DFT results

Within LAK ΔSCF on r2SCAN geometries, an In atom (neighbours O at 2.04, 2.11, 2.31 and 2.39 Å; H at 1.78 Å; nearest metal In at 3.23 Å; 1.78 Å from the defect) at an O vacancy holding one H (charge +1; as H on metal; the missing O was bonded to 3 In; nearest metals In at 2.1 Å, In at 2.3 Å, In at 2.4 Å, Zn at 3.1 Å and In at 3.8 Å) in amorphous In-Zn oxide (In:Zn = 5:1) (remark: not checked against measurements; a learned potential made the glass; without the cell's charged background, about 0.2 eV higher per unit of positive charge) is found to have an E<sub>B</sub>(In 3d) − ⟨E<sub>B</sub>(In 3d, defect-free film)⟩ of 0.43 eV.
Within LAK ΔSCF on r2SCAN geometries, an In atom (with a share of the trapped electrons; neighbours O at 2.14, 2.15, 2.26 and 2.42 Å; nearest metal In at 2.84 Å; 2.02 Å from the defect) at an O vacancy holding one H (charge -1; as H on metal; the missing O was bonded to 3 In and 1 Zn; nearest metals In at 1.6 Å, In at 2.0 Å, Zn at 2.3 Å, In at 2.7 Å and In at 3.6 Å) in amorphous In-Zn oxide (In:Zn = 1:3) (remark: not checked against measurements; a learned potential made the glass; it may ionize in a larger cell; metals trap two of the electrons, and in HSE06 such forms are almost never as stable as charge +1; without the cell's charged background, about 0.2 eV higher per unit of positive charge) is found to have an E<sub>B</sub>(In 3d) − ⟨E<sub>B</sub>(In 3d, defect-free film)⟩ of -0.59 eV.
Within LAK ΔSCF on r2SCAN geometries, an In atom (neighbours O at 2.06, 2.10, 2.16 and 2.21 Å; H at 1.80 Å; nearest metal Ga at 3.14 Å; 1.8 Å from the defect) at an O vacancy holding two H (charge 0; as two H on metals; the missing O was bonded to 3 In and 1 Ga; nearest metals In at 1.9 Å, In at 2.1 Å, Ga at 2.4 Å, In at 2.5 Å and In at 3.9 Å) in amorphous indium-gallium oxide (1:1 In:Ga) (remark: not checked against measurements; a learned potential made the glass) is found to have an E<sub>B</sub>(In 3d) − ⟨E<sub>B</sub>(In 3d, defect-free film)⟩ of -0.20 eV.
Within r2SCAN ΔSCF, an In atom (with a share of the trapped electrons; neighbours O at 2.11, 2.13, 2.24 and 2.34 Å; nearest metal Ga at 2.64 Å; 2.55 Å from the defect) at interstitial H (charge -1; as a hydroxyl; nearest metals In at 2.5 Å, Ga at 2.6 Å, In at 2.6 Å, In at 2.7 Å and In at 3.3 Å) in amorphous In-Ga oxide (In:Ga = 2:1) (remark: not checked against measurements; a learned potential made the glass; metals trap two of the electrons, and in HSE06 such forms are almost never as stable as charge +1; without the cell's charged background, about 0.2 eV higher per unit of positive charge) is found to have an E<sub>B</sub>(In 3d) − ⟨E<sub>B</sub>(In 3d, defect-free film)⟩ of -0.44 eV.
Within HSE06 ΔSCF on r2SCAN geometries, N on P's site next to a vacancy of P in zinc-blende InP (space group F-43m) (charge -1, atom: In with 1 N at 2.28 Å, 2 P at 2.63 to 2.76 Å and 1 In at 3.10 Å, 2.3 Å from the defect) (remark: such values missed their lab check, which had only other elements; one k-point can split like atoms by about 0.3 eV) is found to have a binding-energy shift of the In 3d photoemission peak from its position in the defect-free material of -0.45 eV.
An In atom (with a share of the trapped electrons; neighbours O at 2.18, 2.22, 2.37 and 2.41 Å; nearest metal Zn at 2.70 Å; 1.45 Å from the defect) at an O vacancy with one H 3.0 Å away (charge -1; as H on metal; the missing O was bonded to 1 In and 2 Zn; the metals nearest to the vacant site are In at 1.5 Å, Zn at 1.7 Å, Zn at 2.6 Å, Ga at 3.1 Å and Zn at 3.1 Å) in amorphous multicomponent oxide with In, Ga and Zn cations in a mole ratio of 1:1:4 was studied in HSE06 ΔSCF on r2SCAN geometries (remark: not checked against measurements; a learned potential made the glass; metals trap two of the electrons, and in HSE06 such forms are almost never as stable as charge +1; without the cell's charged background, about 0.2 eV higher per unit of positive charge), where its E<sub>B</sub>(In 3d) − ⟨E<sub>B</sub>(In 3d, defect-free film)⟩ equals -0.26 eV.
Within HSE06 ΔSCF on r2SCAN geometries, a metal with a share of the trapped electrons at an O vacancy (charge 0) in amorphous In-Ga-Zn oxide (In:Ga:Zn = 5:1:6) (remark: not checked against measurements; a learned potential made the glass; some sites may ionize in a larger cell; some sites include a lasting rearrangement of the glass) is found to have an In 3d chemical shift with respect to the average In 3d binding energy in the defect-free film, highest of 26 sites where that atom is indium of 0.17 eV, a 1-standard-deviation spread of the In 3d XPS chemical shift over the 26 sites at which that atom is indium of 0.30 eV, an In 3d core-level shift (CLS) averaged over the 14 sites with 3 O as bonded neighbours and referenced to the mean In binding energy in the defect-free film of -0.35 eV, an In 3d core-level shift (CLS) averaged over the 9 sites with 4 O as bonded neighbours and referenced to the mean In binding energy in the defect-free film of -0.37 eV, an In 3d core-level shift (CLS) averaged over the 3 sites with 5 O as bonded neighbours and referenced to the mean In binding energy in the defect-free film of -0.22 eV and a mean Zn 2p core-level binding-energy shift over 9 Zn sites (relative to the Zn mean in the defect-free film) of 0.04 eV.
Within LAK ΔSCF on r2SCAN geometries, an In atom (neighbours O at 2.06, 2.09, 2.14, 2.16 and 2.40 Å; nearest metal Zn at 3.26 Å; 3.02 Å from the defect) at interstitial H (charge +1; as a hydroxyl; nearest metals Zn at 2.6 Å, In at 2.7 Å, In at 3.0 Å, In at 3.0 Å and In at 3.0 Å) in amorphous multicomponent oxide with In, Ga and Zn cations in a mole ratio of 2:1:1 (remark: not checked against measurements; a learned potential made the glass; includes a lasting rearrangement of the glass; without the cell's charged background, about 0.2 eV higher per unit of positive charge) is found to have an E<sub>B</sub>(In 3d) − ⟨E<sub>B</sub>(In 3d, defect-free film)⟩ of 0.08 eV.
An In atom (bonded to 5 O at 2.04 to 2.48 Å; 4.1 Å from the defect's centre; 1.1 Å into the amorphous In3GaZn2O8 from the interface) at an O vacancy with added H (charge +3; 1.2 Å into the amorphous In3GaZn2O8 from the interface) in a stack of all-amorphous Al<sub>2</sub>O<sub>3</sub>-on-In<sub>3</sub>GaZn<sub>2</sub>O<sub>8</sub> stack was studied in r2SCAN ΔSCF on HSE06 geometries (remark: atoms' shifts narrowly missed their lab check; one small model of the interface; includes a wider rearrangement of the stack; atoms move off their sites; the passivant doesn't stay bonded at the defect; a final state kept from drawing electrons into an empty level), where its In 3d core-level shift with respect to the mean binding energy in the interior of a-In<sub>3</sub>GaZn<sub>2</sub>O<sub>8</sub> without the defect equals 1.20 eV.
Within r2SCAN ΔSCF, an In atom (with a share of the trapped electrons; neighbours O at 2.07, 2.12, 2.21 and 2.25 Å; nearest metal Zn at 2.87 Å; 2.32 Å from the defect) at an O vacancy holding one H (charge -1; as H on metal; the missing O was bonded to 3 In and 1 Zn; nearest metals In at 2.2 Å, In at 2.2 Å, Zn at 2.3 Å, In at 2.3 Å and In at 3.1 Å) in amorphous In-Zn oxide (In:Zn = 1:2) (remark: not checked against measurements; a learned potential made the glass; it may ionize in a larger cell; metals trap two of the electrons, and in HSE06 such forms are almost never as stable as charge +1; without the cell's charged background, about 0.2 eV higher per unit of positive charge) is found to have an E<sub>B</sub>(In 3d) − ⟨E<sub>B</sub>(In 3d, defect-free film)⟩ of -0.53 eV.
An In atom (with a share of the trapped electrons; neighbours O at 2.23, 2.24, 2.28, 2.36 and 2.45 Å; nearest metal Zn at 2.61 Å; 3.31 Å from the defect) at interstitial H (charge -1; as a hydroxyl; nearest metals Ga at 2.3 Å, Ga at 2.5 Å, Ga at 2.5 Å, Ga at 2.9 Å and In at 3.3 Å) in amorphous multicomponent oxide with In, Ga and Zn cations in a mole ratio of 1:4:1 was studied in LAK ΔSCF on r2SCAN geometries (remark: not checked against measurements; a learned potential made the glass; metals trap two of the electrons, and in HSE06 such forms are almost never as stable as charge +1; includes a lasting rearrangement of the glass; without the cell's charged background, about 0.2 eV higher per unit of positive charge), where its E<sub>B</sub>(In 3d) − ⟨E<sub>B</sub>(In 3d, defect-free film)⟩ equals -0.78 eV.
Within LAK ΔSCF on r2SCAN geometries, an In atom (neighbours O at 2.07, 2.12, 2.19, 2.26, 2.29 and 2.35 Å; nearest metal Zn at 3.17 Å) in amorphous multicomponent oxide with In, Ga and Zn cations in a mole ratio of 3:1:1 (defect-free, quenched sample 7) (remark: not checked against measurements; a learned potential made the glass) is found to have an E<sub>B</sub>(In 3d) − ⟨E<sub>B</sub>(In 3d, defect-free film)⟩ of -0.10 eV.
Within LAK ΔSCF on r2SCAN geometries, an In atom (with a share of the trapped electrons; neighbours O at 2.11, 2.22 and 2.59 Å; nearest metal Zn at 2.64 Å; 3.1 Å from the defect) at interstitial H (charge -1; as a hydroxyl; nearest metals In at 2.6 Å, In at 2.6 Å, Ga at 2.7 Å, Ga at 2.8 Å and Ga at 3.0 Å) in amorphous In-Ga-Zn oxide (In:Ga:Zn = 1:2:1) (remark: not checked against measurements; a learned potential made the glass; metals trap two of the electrons, and in HSE06 such forms are almost never as stable as charge +1; includes a lasting rearrangement of the glass; without the cell's charged background, about 0.2 eV higher per unit of positive charge) is found to have an E<sub>B</sub>(In 3d) − ⟨E<sub>B</sub>(In 3d, defect-free film)⟩ of 0.38 eV.
Within r2SCAN ΔSCF, an In atom (with a share of the trapped electrons; neighbours O at 2.13, 2.17 and 2.25 Å; nearest metal In at 2.95 Å; 1.88 Å from the defect) at an O vacancy with one H 3.5 Å away (charge -1; as H on metal; the missing O was bonded to 3 In and 1 Zn; the metals nearest to the vacant site are In at 1.9 Å, In at 2.2 Å, In at 2.2 Å, In at 2.4 Å and Zn at 2.9 Å) in amorphous multicomponent oxide with In, Ga and Zn cations in a mole ratio of 4:2:3 (remark: not checked against measurements; a learned potential made the glass; it may ionize in a larger cell; metals trap two of the electrons, and in HSE06 such forms are almost never as stable as charge +1; without the cell's charged background, about 0.2 eV higher per unit of positive charge) is found to have an E<sub>B</sub>(In 3d) − ⟨E<sub>B</sub>(In 3d, defect-free film)⟩ of -0.52 eV.
Within r2SCAN ΔSCF on HSE06 geometries, an In atom (bonded to 5 O at 2.03 to 2.50 Å; 2.4 Å from the defect's centre; 3.1 Å into the amorphous In2O3 from the interface) at an O vacancy (charge 0; 1.3 Å into the amorphous In2O3 from the interface) in a stack of amorphous HfO2 on amorphous In2O3 (remark: atoms' shifts narrowly missed their lab check; one small model of the interface) is found to have an In 3d core-level shift with respect to the mean binding energy in the interior of a-In<sub>2</sub>O<sub>3</sub> without the defect of -0.11 eV.
An In atom (neighbours O at 2.04, 2.09, 2.11, 2.21 and 2.38 Å; nearest metal Zn at 3.13 Å; 2.57 Å from the defect) at interstitial H (charge +1; as a hydroxyl; nearest metals In at 2.6 Å, In at 2.7 Å, In at 2.7 Å, In at 3.0 Å and In at 3.1 Å) in amorphous In-Ga-Zn oxide (In:Ga:Zn = 4:1:1) was studied in HSE06 ΔSCF on r2SCAN geometries (remark: not checked against measurements; a learned potential made the glass; without the cell's charged background, about 0.2 eV higher per unit of positive charge), where its E<sub>B</sub>(In 3d) − ⟨E<sub>B</sub>(In 3d, defect-free film)⟩ equals 0.37 eV.
An In atom (neighbours O at 2.08, 2.09, 2.11, 2.19 and 2.21 Å; nearest metal Zn at 2.94 Å) in amorphous multicomponent oxide with In, Ga and Zn cations in a mole ratio of 2:1:3 (defect-free, quenched sample 7) was studied in HSE06 ΔSCF on r2SCAN geometries (remark: not checked against measurements; a learned potential made the glass), where its E<sub>B</sub>(In 3d) − ⟨E<sub>B</sub>(In 3d, defect-free film)⟩ equals -0.34 eV.
Within r2SCAN ΔSCF, an In atom (with a share of the trapped electrons; neighbours O at 2.10, 2.16, 2.17, 2.23 and 2.36 Å; nearest metal In at 3.21 Å; 2.29 Å from the defect) at an O vacancy (charge 0; the missing O was bonded to 4 In; nearest metals In at 1.7 Å, In at 2.3 Å, In at 2.6 Å, In at 2.7 Å and Ga at 2.9 Å) in amorphous In-Ga oxide (In:Ga = 3:1) (remark: not checked against measurements; a learned potential made the glass; it may ionize in a larger cell) is found to have an E<sub>B</sub>(In 3d) − ⟨E<sub>B</sub>(In 3d, defect-free film)⟩ of -0.27 eV.